DFT (PBE) predicts that tetragonal PbTiO₃ has a bulk modulus of 64 GPa. Measurements on it find a bulk modulus of 81.56 GPa.

PET-OMat-S (machine-learned potential) predicts that HfMoN₂ (#164) has a bulk modulus of 274 GPa.

r2SCAN meta-GGA predicts that SnZnPF (#123) has a bulk modulus of 53 GPa.

PET-MAD-S 1.6+D3(BJ) (machine-learned potential) predicts that Sn4S7Se (P3m1) has a bulk modulus of 40 GPa.

PET-MAD-S 1.6 (machine-learned potential) gives SnSi6Ge7 (R3m) a bulk modulus of 73 GPa.

PET-OMat-S (machine-learned potential) predicts that PbSiGe₂ (#160) has a bulk modulus of 46 GPa.

PW91 predicts that wurtzite AlN (P63mc) has a bulk modulus of 195 GPa. Experiment gives AlN (P63mc) a bulk modulus of 208 GPa (wurtzite).

PET-OMat-S (machine-learned potential) gives GaNi2Al (Fm-3m) a bulk modulus of 156 GPa.